DFT results

ωB97M-V//r2SCAN+rVV10 run on hydrogen-terminated Si(001)-2×1 surface with SB steps in the non-rebonded configuration, reaction BH3(g) + H* → BH2* + H2(g) (exchange with a surface group; the two bonds swap partners) at a surface Si atom at a step's edge, A = 4.73 nm² per surface cell (remark: not checked against measurements; a higher saddle may lie on the way; the saddle covers only a later part of the step; the saddle covers only part of the step) finished: reverse reaction barrier relative to the adsorbed product state = 0.12 eV